DFT results

According to BEEF-vdW, FeMn3Ni4Pt (Imm2) (remark: not the ground state; doubtful: it includes the strain energy of another functional's geometry) has an E_mix (ref. FePt4Ni4 and FeMn4Ni4, both I4/mmm) of -64.05 meV/atom.

According to SevenNet-0 (machine-learned potential), OsSc2Zn3 (P4/mmm) has a lowest optical-branch frequency at the BZ center (negative for an imaginary mode) of 65.36 1/cm.

At the HSE06 level, As4Ga2In5P3 (R3m) shows a volume of 25.7 Å³ per atom.

At the r2SCAN level, TiCo2Ga (Fm-3m) (+4.5% biaxial strain in the (001) plane) shows a magnetic moment of 0.26 μB per atom. As measured, unstrained TiCo2Ga (L2_1, Fm-3m) has a saturation moment per atom of 0.188 μB.

At the PBEsol level, BeCd2S4Zn (R3m) (remark: without LO-TO splitting) shows a top zone-centre optical mode of 602 1/cm.

At the PBEsol level, CdF6LaRb (P312) shows a bulk modulus B_0 of 22 GPa.

According to HSE06, LiNO2 (Imm2) has a theoretical electronic band gap of 4.12 eV.

According to PET-OMAD-S (machine-learned potential), Na2P2Pt (Cmcm) has a bulk modulus B_0 of 29 GPa.